DFT results

Within RPBE//r²SCAN+rVV10, the surface of amorphous InGaZnO₄, initially clean, on which O atoms at an areal density of 6.0 nm⁻² have each been replaced with 2 Cl (1.16 nm² slab cell) (remark: a rebuilt layer, which a real surface needn't reach; one patch of a glass that a learned potential made) is found to have a vacuum potential energy step change from the unmodified surface, relative to the deep-slab potential of 1.43 eV.

a lone Ag ad-atom on Cu(110) was studied in transition-state theory on r²SCAN+rVV10 (remark: this method missed its lab check on barriers), where its per-path rate constant for hopping in the direction with the second-lowest barrier at 25 °C equals 4e-06 s⁻¹, its per-path rate constant for hopping in the direction with the second-lowest barrier at 100 °C equals 0.015 s⁻¹, its per-path rate constant for hopping in the direction with the second-lowest barrier at 250 °C equals 190 s⁻¹ and its per-path rate constant for hopping in the direction with the second-lowest barrier at 400 °C equals 34000 s⁻¹.